HSE06 hybrid DFT run on MgAtBr in C2/m finished: calculated Eg^dir = 3.55 eV, calculated Eg (with SOC) = 2.78 eV, calculated SOC-corrected minimum direct gap = 2.78 eV
HSE06 hybrid DFT run on PaPuVO6 in P-31c finished: calculated Eg^dir = 1.41 eV